crystal & symmetry & theory & energy of formation [eV/atom] & expt. \\
\hline
YBiP$_{2}$O$_{8}$ & I$\bar{4}$m2 & r²SCAN & -2.67 & - \\
AlCoNd$_{2}$O$_{6}$ & P2$_{1}$/m & r²SCAN+U & -3.09 & - \\
LiSn3 & R-3m & r²SCAN & -0.12 & - \\
LiAlC$_{2}$N$_{4}$ & C222 & rev-vdW-DF2 & -0.58 & - \\
SnZr$_{3}$ & Fm$\bar{3}$m & GGA-PBE & -0.21 & - \\
diboron trioxide & P4$_{1}$2$_{1}$2 & r²SCAN+rVV10 & -2.49 & B2O3 (hexagonal, P3121): formation enthalpy = -1272.8 kJ/mol (298 K) \\
CdNaCsSe$_{2}$ & I$\bar{4}$m2 & r²SCAN+rVV10 & -1.16 & - \\
Cs$_{2}$ClF$_{3}$ & I4mm & r²SCAN & -2.13 & - \\
CNOF$_{5}$ & Pm & rev-vdW-DF2 & -1.38 & - \\
cesium dititanate & C2/m & HSE & -2.75 & - \\
hexagonal barium dichloride & - & r²SCAN+rVV10 & -3.03 & BaCl2 (C23, Pnma): formation enthalpy = -859.8 kJ/mol (298 K) \\
RuAsTe & P21/c & r²SCAN & -0.34 & - \\
BeLiNaI$_{4}$ & I$\bar{4}$ & r²SCAN+rVV10 & -1.05 & - \\
hafnyl fluoride & P4/mmm & r²SCAN & -3.81 & - \\
Ca$_{2}$Na$_{2}$N & R$\bar{3}$m & optB86b-vdW & -0.54 & - \\
Rh$_{3}$LuC & Pm$\bar{3}$m & r²SCAN & -0.58 & - \\